DFT results

[DFT-PBEsol] NaCl-type SeSn, (001) surface plane, 9.0 Å thin film: calculated smallest direct gap = 0.247 eV; vs expt.: bulk SeSn (orthorhombic, Pnma): smallest direct gap 1.2 eV (300 K)
[r²SCAN+D3(BJ)] SnSSe (space group Cm), sheet, 1 layer (remark: doubtful): ionization potential = 6.46 eV
[DFT-PBE] L10 PdPt, (101) surface plane, 9.0 Å thin film (remark: doubtful): density of states N(E) averaged over approximately EF ± 0.2 eV = 1.945 states/eV per atom
[DFT-PBE] H3PbZr (space group Cmcm, No. 63): cell volume per atom = 13.0 Å^3/atom
[rev-vdW-DF2] WMoTe4 (space group P-3m1), neutral Te vacancy (site 3 of 4), 36-atom cell: avg. 1NN radial relaxation around the defect (+ outward, − inward) = -0.234 Å, displacement d_max of the most displaced host atom = 0.271 Å
[DFT-r2SCAN] NiSi2Ti (space group Pmmn, No. 59), (001) surface plane, 4.8 Å thin film: density of states N(E) averaged over approximately EF ± 0.2 eV = 0.485 states/eV per atom
[r²SCAN+rVV10] hexagonal NbSi2 (remark: doubtful: it includes the strain energy of another functional's geometry): heat of formation = -0.56 eV atom⁻¹; vs expt.: formation enthalpy -32.1 kcal/mol (298 K)
[DFT-PBEsol] CoO2Pd delafossite: a = 2.815 Å, lattice parameter c = 17.69 Å, theoretical density = 8.097 g/cm^3, average nearest-neighbor distance ⟨dNN⟩ = 1.912 Å, shortest interatomic distance d_min = 1.884 Å; vs expt.: a = 2.83, c = 17.743 Å (delafossite)
[r²SCAN+D3(BJ)-ATM] Bi8Se3Te (space group P3m1, No. 156), In atom occupying a Bi lattice site (In_Bi) (site 6 of 8), substitution level 1/32: density of states N(E) averaged over approximately EF ± 0.4 eV = 0.409 states/eV per atom
[BLYP] vysotskite (PdS) (space group P4_2/m, No. 84), Se atom occupying a S lattice site (Se_S), substitution level 1/16 (remark: doubtful: it includes the strain energy of another functional's geometry): energy of substitution = 0.33 eV
[DFT-PBE] Mo3N4W (space group P-6m2, No. 187), (11-20) surface plane, 7.1 Å thin film (remark: doubtful: it includes the strain energy of another functional's geometry): surface energy = 2.36 J/m2
[DFT-PBEsol] Hf4SnZr3 (space group Pmm2, No. 25), neutral Zr vacancy (V_Zr) (site 1 of 3), 32-atom supercell, referenced to the pure elements: defect formation energy = 2.48 eV
[HSE06+D3(BJ)] O7Si2SnZn (space group C2, No. 5), Sb atom occupying a Si lattice site (Sb_Si), substitution level 1/6: calculated maximum bandgap in the neighbourhood of the Fermi energy = 2.801 eV, calculated energy separation between the highest filled and lowest empty states = 0.766 eV, largest local spin magnetic moment μ_spin = 0.166 μB
[DFT (LDA)] CuLi2O2 (space group C2/m, No. 12), Fe atom occupying a Cu lattice site (Fe_Cu), substitution level 1/5: M_tot per cell = 2.498 μB, largest local spin magnetic moment μ_spin = 2.353 μB
[PET-MAD-S 1.6 (machine-learned potential)] PtPd4 (space group R-3m), neutral Pd vacancy (next to 9 Pd and 3 Pt), 35-atom cell, Pd-rich: defect formation energy = 1.26 eV
[DFT-PBEsol] alpha-CW, neutral B in an interstitial position (B_i), -1.5% biaxial strain in the (0001) plane, 36-atom supercell (remark: doubtful: the average over energy may be far from the value at the Fermi level itself, and can even change the other way): density of states N(E) averaged over approximately EF ± 0.4 eV = 0.131 states/eV per atom
[DFT-r2SCAN] GeSiTi2 (space group P2/m, No. 10), neutral Ge on the Ti site (Ge_Ti), +1.5% biaxial strain in the (001) plane of the ordered structure, 24-atom supercell: density of states N(E) averaged over approximately EF ± 0.4 eV = 0.542 states/eV per atom
[DFT-PBE] Ge2SiC3 (space group Cm), (010) surface, 9.6 Å film: average nearest-neighbor distance ⟨dNN⟩ = 1.739 Å, slab thickness between the outermost nuclei = 8.748 Å, shortest interatomic distance d_min = 1.311 Å
[DFT-PBE] Al3Ga2InN6 (space group P3m1, No. 156), neutral Al vacancy (V_Al) (site 2 of 3), 36-atom host supercell: avg. 1NN radial relaxation around the defect (+ outward, − inward) = 0.357 Å, displacement d_max of the most displaced host atom = 0.385 Å
[HSE06@PBE] Cd2SeTe (space group R3m, No. 160), (11-20) surface plane, 8.9 Å thin film: ionization potential = 5.91 eV
[DFT-PBEsol] Se3TeTiW, two-dimensional crystal (remark: doubtful): work function = 5.17 eV
[r²SCAN+D3(BJ)] Sc2Au2SnGe (space group P-4m2), neutral Sn interstitial, 24-atom cell: calculated energy separation between the highest filled and lowest empty states = 0.000 eV
[DFT-PBE] CeO2 (space group I4_1/amd, No. 141), (001) surface plane, 5.9 Å thin film: surface energy = 0.73 J/m2; vs expt.: CeO2 (Fm-3m): mean surface energy 0.86 J/m² (surface enthalpy, hydrated surface, averaged over facets, calorimetry on nanoparticles)
[DFT-PBE] CdSb2Sn (space group R3m, No. 160), (11-20) surface plane, 4.7 Å thin film: CBM depth below vacuum = 4.21 eV